{"formula": "ordered Mg0.25Cd0.75B2", "sg": "P6/mmm, No. 191", "xc": "DFT-LDA", "remark": "doubtful: it includes the strain energy of another functional's geometry", "alloy formation enthalpy from the P6/mmm parent compounds MgB2 and CdB2 [meV/atom]": 3.694}